Calculated properties

- tetragonal CuMg2GaSe4 (I-42m): r2SCAN+rVV10 total magnetic moment per atom 0.00 μB per atom
- orthorhombic Sm2Ru3Ga5 (Ibam): DFT (r2SCAN) (remark: 4f moments left out; the magnetic order is undecided) total magnetic moment per atom 0.05 μB per atom
- Hg2Ge2AsP3 (C2): r2SCANh total magnetic moment per atom 0.00 μB per atom
- trigonal NdNiBr (P-3m1): r2SCAN+rVV10 (remark: 4f moments left out) total magnetic moment per atom 0.00 μB per atom
- orthorhombic Ca2PtZn (Amm2): DFT (r2SCAN) total magnetic moment per atom 0.00 μB per atom
- trigonal KPbIO6 (P312): hybrid DFT (HSE06) total magnetic moment per atom 0.00 μB per atom
- RaSr3Ti4O12 (I4mm): r2SCANh total magnetic moment per atom 0.00 μB per atom
- monoclinic BaSb3 (C2/m): DFT (r2SCAN) total magnetic moment per atom 0.00 μB per atom
- CrB-type HfPt: DFT (r2SCAN) total magnetic moment per atom 0.00 μB per atom
- alpha-Sn: r2SCAN+rVV10 total magnetic moment per atom 0.00 μB per atom
- PrLuO3 (Pnma): DFT (r2SCAN) (remark: 4f moments left out) total magnetic moment per atom 0.00 μB per atom
- tetragonal FeSn4 (P4/mmm): DFT (r2SCAN) total magnetic moment per atom 0.00 μB per atom
- orthorhombic SrTcO3: DFT (r2SCAN) total magnetic moment per atom 0.00 μB per atom
- cubic PdGeSe (P213): DFT (LDA) total magnetic moment per atom 0.00 μB per atom
- rhombohedral ScZr4S8 (R-3m): DFT (r2SCAN) total magnetic moment per atom 0.00 μB per atom
- orthorhombic NiTeO3 (Pnma): hybrid DFT (HSE06) total magnetic moment per atom 0.00 μB per atom